DFT results

clean W(110) surface, surface W atom (bonded to 10 W, and to Cl of the adsorbate; level with the adsorbate-free surface's top heavy atom; one of 8 alike) beside reacted SnCl4 (split into Sn (on W) and 4 × Cl (on W)), areal coverage of 0.88 per square nanometer | r2SCAN on r2SCAN+rVV10 geometries (remark: other products may be lower) | net Bader charge of the tungsten atom in the ground state: 0.23 e | net Bader charge of the core-ionized tungsten atom, core-hole charge included: -0.34 e | spread of the W 4f7/2 initial-state shifts across like atoms (highest minus lowest): 0.15 eV
monoclinic HfO2 (P21/c), Sn substituting for Hf paired with W substituting for Hf (Sn_Hf–W_Hf), charge +2, atom: W with 7 O at 1.87 to 2.23 Å, part of the defect | r2SCAN | net Bader charge on W in the ground state: 3.05 e
bare CoSi2(111), ending in a Si-Co-Si trilayer, W atom (bonded to O and 4 Cl, and to Si and Co of the surface) of intact adsorbed WOCl4, coverage 0.91 per nm² | r2SCAN on r2SCAN+rVV10 geometries (remark: partly dissociated, with a bond stretched by over 18%; at best metastable, as a reacted form is lower) | net Bader charge of the tungsten atom in the ground state: 1.70 e | net Bader charge of the core-ionized tungsten atom, core-hole charge included: 1.26 e | core-hole-induced increase in the adsorbate's Bader electron count (overestimates CT): 1.25